DFT-r2SCAN run on indium (In) (I4/mmm, No. 139), body-centred tetragonal structure, in tension along [100], other stresses relaxed (remark: in r2SCAN the structure is unstable, or nearly so, even before it's strained; past the peak, where the crystal may have given way) finished: volumetric strain at a tensile strain of 2.8% = 0.2 %
DFT-r2SCAN run on tantalum metal (Ta) (Im-3m, No. 229), in shear on (110) along [1-11], other stresses relaxed finished: relative volume change at 1.4% shear strain = 0.0 %, relative volume change at 3.5% shear strain = 0.0 %, relative volume change at 7% shear strain = 0.2 %, relative volume change at 10.5% shear strain = 0.3 %, relative volume change at 11.4% shear strain = 0.4 %
DFT-r2SCAN run on CoSi2 (Fm-3m), fluorite-type structure, in shear on (111) along [-1-12], other stresses relaxed (remark: past the peak, where the crystal may have given way; past the first instability in r2SCAN) finished: relative volume change at 42.9% shear strain = -2.2 %
DFT-r2SCAN run on TaN (P-6m2), WC-type structure, in uniaxial strain normal to (0001), lateral lattice held (remark: past the first instability in r2SCAN) finished: volumetric strain at a tensile strain of 15% = 15.0 %, volumetric strain at a tensile strain of 18% = 18.0 %, volumetric strain at a tensile strain of 21% = 21.0 %, volumetric strain at a tensile strain of 24% = 24.0 %, volumetric strain at a tensile strain of 27% = 27.0 %, volumetric strain at a tensile strain of 30% = 30.0 %
DFT-r2SCAN run on copper (Cu) (Fm-3m, No. 225), under a constant hydrostatic pressure of 8 GPa, in tension along [100], other stresses relaxed, stress and strain counted from the hydrostatic state (remark: past the first instability in r2SCAN) finished: volumetric strain at a tensile strain of 10% = 2.7 %, volumetric strain at a tensile strain of 12.5% = 3.8 %, volumetric strain at a tensile strain of 15% = 5.0 %, volumetric strain at a tensile strain of 17.5% = 6.4 %, volumetric strain at a tensile strain of 20% = 7.8 %, volumetric strain at a tensile strain of 22.5% = 9.2 %
DFT-r2SCAN run on silicon (Si) (Fd-3m, No. 227), ordered alloy formed by replacing 1 out of every 32 Si atoms with Ge, neutral Si31Ge cell of symmetry I-43m, in shear on (111) along [11-2], other stresses relaxed finished: relative volume change at 35% shear strain = -4.6 %, relative volume change at 38.5% shear strain = -5.6 %, relative volume change at 42% shear strain = -6.5 %
DFT-r2SCAN run on platinum (Pt) (Fm-3m, No. 225), in shear on (110) along [001], other stresses relaxed (remark: a lower, probably false magnetic state was set aside; past the first instability in r2SCAN) finished: relative volume change at 17.5% shear strain = 2.3 %
DFT-r2SCAN run on Ru (P63/mmc), under a constant hydrostatic pressure of 8 GPa, in tension along [2-1-10], other stresses relaxed, stress and strain counted from the hydrostatic state finished: volumetric strain at a tensile strain of 1% = 0.5 %, volumetric strain at a tensile strain of 2.5% = 1.3 %, volumetric strain at a tensile strain of 5% = 2.5 %, volumetric strain at a tensile strain of 7.5% = 3.6 %, volumetric strain at a tensile strain of 10% = 4.6 %, volumetric strain at a tensile strain of 12.5% = 5.3 %
DFT-PBEsol run on Co (P63/mmc), in compression along [0001], other stresses relaxed finished: relative volume change at 12% compressive strain = -4.5 %, relative volume change at 14% compressive strain = -4.4 %, relative volume change at 16% compressive strain = -3.6 %, relative volume change at 17% compressive strain = -3.0 %, relative volume change at 18% compressive strain = -1.8 %
DFT-r2SCAN run on ruthenium monosilicide (RuSi) (Pm-3m, No. 221), in tension along [100], other stresses relaxed (remark: past the first instability in r2SCAN) finished: volumetric strain at a tensile strain of 8.8% = 4.5 %, volumetric strain at a tensile strain of 10% = 4.9 %, volumetric strain at a tensile strain of 10.9% = 5.1 %, volumetric strain at a tensile strain of 12.5% = 5.3 %, volumetric strain at a tensile strain of 15% = 5.5 %
DFT-r2SCAN run on silicon carbide (SiC) (P6_3mc, No. 186), 4H polytype, in tension along [10-11], other stresses relaxed finished: volumetric strain at a tensile strain of 1% = 0.7 %, volumetric strain at a tensile strain of 2.5% = 1.8 %, volumetric strain at a tensile strain of 5% = 3.6 %, volumetric strain at a tensile strain of 7.5% = 5.3 %, volumetric strain at a tensile strain of 10% = 7.2 %, volumetric strain at a tensile strain of 12.5% = 9.0 %
DFT-r2SCAN run on indium(III) antimonide (InSb) (F-43m, No. 216), in tension along [110], other stresses relaxed finished: volumetric strain at a tensile strain of 15% = 5.0 %, volumetric strain at a tensile strain of 17.5% = 5.3 %, volumetric strain at a tensile strain of 20% = 5.2 %, volumetric strain at a tensile strain of 22.5% = 4.0 %, volumetric strain at a tensile strain of 23.8% = 3.2 %, volumetric strain at a tensile strain of 25% = 1.1 %
DFT-r2SCAN run on barium titanium oxide (BaTiO3) (P4mm, No. 99), tetragonal perovskite structure, in shear on (010) along [100], other stresses relaxed (remark: in r2SCAN the structure is unstable, or nearly so, even before it's strained; past the peak, where the crystal may have given way) finished: relative volume change at 23.2% shear strain = 11.6 %
DFT-r2SCAN run on W (Im-3m), under a constant hydrostatic pressure of 8 GPa, in tension along [100], other stresses relaxed, stress and strain counted from the hydrostatic state finished: volumetric strain at a tensile strain of 15% = 4.9 %, volumetric strain at a tensile strain of 17.5% = 5.1 %
DFT-r2SCAN run on Ge (Fd-3m), in shear on (111) along [-1-12], other stresses relaxed (remark: past the first instability in r2SCAN) finished: relative volume change at 24.5% shear strain = 0.6 %, relative volume change at 26.2% shear strain = 0.6 %, relative volume change at 28% shear strain = 0.6 %
DFT-r2SCAN run on gallia (Ga2O3) (C2/m, No. 12), β-gallia-type structure, axes b < c < a, β = 104°, in shear on (100) along [00-1], other stresses relaxed finished: relative volume change at 21% shear strain = 1.1 %, relative volume change at 21.9% shear strain = 1.5 %
DFT-r2SCAN run on gallium(III) nitride (GaN) (P6_3mc, No. 186), ordered alloy formed by replacing 1 out of every 8 Ga atoms with Be, wurtzite structure, neutral Ga7BeN8 cell of symmetry P3m1, in tension along [0001], other stresses relaxed finished: volumetric strain at a tensile strain of 9.7% = 6.6 %, volumetric strain at a tensile strain of 10% = 7.6 %, volumetric strain at a tensile strain of 12.5% = 10.0 %
DFT-r2SCAN run on cobalt aluminide (CoAl) (Pm-3m, No. 221), in tension along [111], other stresses relaxed (remark: run without spin, though a magnetic state lies lower at the highest stress) finished: volumetric strain at a tensile strain of 30% = 16.6 %, volumetric strain at a tensile strain of 32.5% = 17.7 %
DFT-r2SCAN run on iridium (Ir) (Fm-3m, No. 225), in uniaxial strain normal to (111), lateral lattice held (remark: past the first instability in r2SCAN) finished: volumetric strain at a tensile strain of 9% = 9.0 %, volumetric strain at a tensile strain of 12% = 12.0 %, volumetric strain at a tensile strain of 15% = 15.0 %, volumetric strain at a tensile strain of 18% = 18.0 %, volumetric strain at a tensile strain of 21% = 21.0 %, volumetric strain at a tensile strain of 24% = 24.0 %
DFT-r2SCAN run on niobium metal (Nb) (Im-3m, No. 229), in shear on (001) along [100], other stresses relaxed (remark: the structure may change to another form before the highest stress) finished: relative volume change at 17.5% shear strain = 0.7 %, relative volume change at 21% shear strain = 1.1 %, relative volume change at 24.5% shear strain = 1.6 %, relative volume change at 28% shear strain = 2.2 %, relative volume change at 29.8% shear strain = 2.5 %
DFT-r2SCAN run on nickel monoaluminide (NiAl) (Pm-3m, No. 221), in shear on (123) along [11-1], other stresses relaxed finished: relative volume change at 21% shear strain = 1.4 %, relative volume change at 24.5% shear strain = 1.8 %, relative volume change at 27% shear strain = 2.1 %, relative volume change at 28% shear strain = 2.2 %, relative volume change at 29.8% shear strain = 2.3 %, relative volume change at 31.5% shear strain = 2.5 %
DFT-r2SCAN run on ruthenium aluminide (RuAl) (Pm-3m, No. 221), in compression along [100], other stresses relaxed finished: relative volume change at 12% compressive strain = -4.6 %, relative volume change at 14% compressive strain = -5.2 %, relative volume change at 16% compressive strain = -5.4 %
DFT-r2SCAN run on calcium fluoride (CaF2) (Fm-3m, No. 225), fluorite-type structure, in shear on (001) along [100], other stresses relaxed (remark: past the first instability in r2SCAN) finished: relative volume change at 45.5% shear strain = 10.0 %, relative volume change at 49% shear strain = 11.6 %
DFT-r2SCAN run on indium(III) phosphide (InP) (F-43m, No. 216), under a constant hydrostatic pressure of 4 GPa, in tension along [111], other stresses relaxed, stress and strain counted from the hydrostatic state finished: volumetric strain at a tensile strain of 1% = 0.5 %, volumetric strain at a tensile strain of 2.5% = 1.2 %, volumetric strain at a tensile strain of 5% = 2.4 %, volumetric strain at a tensile strain of 7.5% = 3.7 %, volumetric strain at a tensile strain of 10% = 5.2 %, volumetric strain at a tensile strain of 12.5% = 6.7 %
DFT-r2SCAN run on silicon nitride (Si3N4) (P6_3/m, No. 176), β-Si3N4-type structure, in shear on (01-10) along [0001], other stresses relaxed finished: relative volume change at 1.4% shear strain = 0.0 %, relative volume change at 3.5% shear strain = 0.0 %, relative volume change at 7% shear strain = -0.2 %, relative volume change at 10.5% shear strain = -0.3 %, relative volume change at 14% shear strain = -0.6 %, relative volume change at 17.5% shear strain = -1.0 %
DFT-PBEsol run on iron (Fe) (Im-3m, No. 229), in tension along [100], other stresses relaxed finished: volumetric strain at a tensile strain of 15% = 4.0 %, volumetric strain at a tensile strain of 16.2% = 4.3 %, volumetric strain at a tensile strain of 17.5% = 4.5 %, volumetric strain at a tensile strain of 18.6% = 4.7 %, volumetric strain at a tensile strain of 20% = 4.9 %, volumetric strain at a tensile strain of 22.5% = 5.3 %
DFT-r2SCAN run on aluminum (Al) (Fm-3m, No. 225), in compression along [110], other stresses relaxed (remark: past the first instability in r2SCAN) finished: relative volume change at 25% compressive strain = -8.4 %
DFT-r2SCAN run on aluminium oxide (Al2O3) (R-3c, No. 167), corundum-type structure, in tension along [10-11], other stresses relaxed finished: volumetric strain at a tensile strain of 13.9% = 9.3 %, volumetric strain at a tensile strain of 15% = 10.2 %, volumetric strain at a tensile strain of 16.2% = 11.4 %, volumetric strain at a tensile strain of 17.5% = 12.6 %
DFT-r2SCAN run on titanium mononitride (TiN) (Fm-3m, No. 225), in hydrostatic tension (remark: run without spin, though a magnetic state lies lower at the highest stress; past the first instability in r2SCAN) finished: ΔV/V_0 at an average linear strain of 6% = 19.1 %, ΔV/V_0 at an average linear strain of 8% = 26.0 %, ΔV/V_0 at an average linear strain of 10% = 33.1 %, ΔV/V_0 at an average linear strain of 12% = 40.5 %, ΔV/V_0 at an average linear strain of 14% = 48.2 %, ΔV/V_0 at an average linear strain of 16% = 56.1 %
DFT-r2SCAN run on molybdenum disilicide (MoSi2) (I4/mmm, No. 139), C11b structure, under a constant hydrostatic pressure of 8 GPa, in tension along [100], other stresses relaxed, stress and strain counted from the hydrostatic state finished: volumetric strain at a tensile strain of 1% = 0.6 %, volumetric strain at a tensile strain of 2.5% = 1.5 %, volumetric strain at a tensile strain of 5% = 3.0 %, volumetric strain at a tensile strain of 7.5% = 4.5 %, volumetric strain at a tensile strain of 10% = 6.0 %, volumetric strain at a tensile strain of 12.5% = 7.5 %
DFT-r2SCAN run on cerium(IV) oxide (CeO2) (Fm-3m, No. 225), fluorite-type structure, in shear on (111) along [11-2], other stresses relaxed finished: relative volume change at 1.4% shear strain = 0.0 %, relative volume change at 3.5% shear strain = 0.1 %, relative volume change at 7% shear strain = 0.3 %, relative volume change at 10.5% shear strain = 0.7 %, relative volume change at 14% shear strain = 1.2 %, relative volume change at 17.5% shear strain = 1.9 %
DFT-r2SCAN run on strontium titanium oxide (SrTiO3) (Pm-3m, No. 221), cubic perovskite structure, in tension along [110], other stresses relaxed (remark: in r2SCAN the structure is unstable, or nearly so, even before it's strained; run without spin, though a magnetic state lies lower at the highest stress) finished: volumetric strain at a tensile strain of 45% = 36.6 %, volumetric strain at a tensile strain of 47.5% = 38.6 %, volumetric strain at a tensile strain of 50% = 40.5 %